* cubic GaAs, (N<sub>As</sub>–Ga<sub>As</sub>) defect complex, charge 0, spin 1, about Cs symmetry, nucleus: As with 4 Ga at 2.45 to 2.52 Å, 3.91 Å from the atom with the most spin, mean of 2 alike: PBEsol on HSE06 geometries (remark: the ground state is unsure) ⁷⁵As NQCC 28.1 MHz, net spin within the atom's Voronoi cell 0.056 electrons